We ran PBEsol on ordered SrSn0.5Si0.5O3 (P2_1, No. 4) and found that its hole effective mass m_h* harmonically averaged over directions is 3.286 m_0, its shear modulus (VRH average) is 34.07 GPa, its polycrystalline Young's modulus (Hill) is 87.41 GPa, its highest Γ-point phonon frequency of the simulation cell is 968.7 1/cm, its VRH Poisson's ratio is 0.283 and its longitudinal wave velocity of the polycrystalline aggregate is 4.962 km/s.

We ran LDA on CsI3Rb2 (P-3m1, No. 164) and found that its hole effective mass m_h* harmonically averaged over directions is 0.861 m_0, its shear modulus (VRH average) is 7.29 GPa, its polycrystalline Young's modulus (Hill) is 19.29 GPa, its elastic modulus C11 is 28.33 GPa and its elastic modulus C12 is 10.54 GPa.

We ran MN15-L on As2Ba2Mg (Cmc2_1, No. 36) and found that its hole effective mass m_h* harmonically averaged over directions is 0.515 m_0.

When F6K2PbSn (Pm, No. 6) is calculated with LDA (remark: doubtful), the hole effective mass m_h* harmonically averaged over directions is 2.475 m_0.

When MgPb2SSe2 (Imm2, No. 44) is calculated with vdW-DF3-opt2, the hole effective mass m_h* harmonically averaged over directions is 0.225 m_0.

When I2InRb (C2/c, No. 15) is calculated with r2SCAN, the hole effective mass m_h* harmonically averaged over directions is 0.529 m_0 and the highest Γ-point phonon frequency of the simulation cell is 87.59 1/cm.

We ran LDA on AlGa5N6 (R3) and found that its hole effective mass m_h* harmonically averaged over directions is 0.500 m_0.

When K2CdFCl3 (Immm) is calculated with HSE06 (remark: doubtful), the hole effective mass m_h* harmonically averaged over directions is 1.583 m_0.

We ran PBEsol on Cu4SnSiS6 (Cm) (remark: doubtful: the gap is so narrow that the bands may be inverted) and found that its hole effective mass m_h* harmonically averaged over directions is 0.835 m_0.

We ran r2SCAN on ordered Hf0.5Zr0.5RhAs (R3m, No. 160) and found that its hole effective mass m_h* harmonically averaged over directions is 0.298 m_0.

We ran LDA on NaLiAl2Te4 (I-4) and found that its hole effective mass m_h* harmonically averaged over directions is 0.472 m_0.

We ran PBEsol+U on Ba2CuLiO4 (P4/mmm, No. 123) (remark: doubtful) and found that its hole effective mass m_h* harmonically averaged over directions is 1.097 m_0.

When CaI6MgRb2 (Pm, No. 6) is calculated with mBJ (remark: doubtful), the hole effective mass m_h* harmonically averaged over directions is 1.826 m_0.

When Cs4Ag2TaNbSe8 (F222) is calculated with HSE06, the hole effective mass m_h* harmonically averaged over directions is 1.376 m_0, the highest Γ-point phonon frequency of the simulation cell is 321.2 1/cm and the mixing energy relative to Cs2AgNbSe4 and Cs2AgTaSe4 in the Fddd structure is 0.025 meV per atom.

When AgCu2FrTe2 (C2/m, No. 12) is calculated with r2SCAN, the hole effective mass m_h* harmonically averaged over directions is 0.525 m_0 and the highest Γ-point phonon frequency of the simulation cell is 279.5 1/cm.

We ran r2SCAN+D3(BJ)-ATM on IrLa6O12 (R-3, No. 148) and found that its hole effective mass m_h* harmonically averaged over directions is 3.781 m_0 and its largest local magnetic moment (spin contribution) is 1.397 μB.

We ran vdW-DF2 on CdMgSe3Zn (P1, No. 1) and found that its hole effective mass m_h* harmonically averaged over directions is 0.254 m_0 and its mixing energy relative to Mg2ZnSe3 and Cd2ZnSe3 in the Cc structure is 1.307 meV per atom.

We ran r2SCAN on LaScV2O8 (I-4m2) (remark: doubtful) and found that its hole effective mass m_h* harmonically averaged over directions is 1.477 m_0.

When AcAg2ScSe4 (P2/m, No. 10) is calculated with r2SCAN+SOC, the hole effective mass m_h* harmonically averaged over directions is 0.331 m_0.

We ran r2SCAN on In3PAs2 (Imm2) and found that its hole effective mass m_h* harmonically averaged over directions is 0.079 m_0.

When S3SeTe2Zn6 (P3m1, No. 156) is calculated with PBEsol (remark: doubtful: the gap is so narrow that the bands may be inverted), the hole effective mass m_h* harmonically averaged over directions is 0.222 m_0.

When AlAuS2 (I-42d, No. 122) is calculated with rSCAN, the hole effective mass m_h* harmonically averaged over directions is 0.774 m_0.

We ran r2SCAN+rVV10 on O6SnSr2Zr (Pm, No. 6) (remark: doubtful) and found that its hole effective mass m_h* harmonically averaged over directions is 3.938 m_0.

We ran vdW-DF-cx on InGaAt6 (C2) and found that its hole effective mass m_h* harmonically averaged over directions is 0.916 m_0.